tetragonal Cs$_2$Ag$_2$TiSe$_4$ (P4$_2$/mcm, no. 132) was studied in DFT-PBEsol, where its electron band mass equals 0.89 m_0.
tetragonal IrPt$_3$Si$_4$ (I4mm, no. 107) was studied in MACE-MPA-0 (machine-learned potential) (remark: without LO-TO splitting), where its highest optical phonon frequency at Γ equals 360 cm-1.
Within rSCAN, trigonal Cu$_2$ScAlO$_4$ (P-3m1, no. 164) is found to have a volume of 11.3 Å^3/atom.
monoclinic Ga$_6$AsSb$_5$ (Cm, no. 8) was studied in PBE0, where its calculated E$_g$ (direct) equals 1.095 eV.
Within DFT-PBE, In2GaAlSe6 (R3) (-1% uniaxial strain along [11-20]) is found to have a volume of 24.1 Å^3/atom.
orthorhombic SnGeSi$_2$O$_8$ (Pmmm, no. 47) was studied in DFT-PBEsol, where its E$_f$ equals -2.09 eV per atom.
Within hybrid DFT (HSE06), monoclinic SiGe$_5$P$_8$ (Pm, no. 6) (at p = 3 GPa) is found to have a calculated E$_g$ (direct) of 0.448 eV.
Within DFT-PBEsol, rock-salt ZrC (Fm-3m) is found to have a density of electronic states g(E) within roughly 0.2 eV on either side of the Fermi level of 0.153 states/eV per atom and an average electron speed at the Fermi level of 5.618 10⁵ m/s.